Computed values

Compound, Space group, Case, Method, Result
Fe3CoPtNi, #99, "+1% biaxial strain in (001), no Poisson relaxation", SevenNet-l3i5 (machine-learned potential), "energy relative to the unstrained cell 1.871 meV/atom; mean in-plane stress, positive in tension 2.322 GPa"
W2MoO9, #65, -, GGA-PBE, volume 14.0 Å³ per atom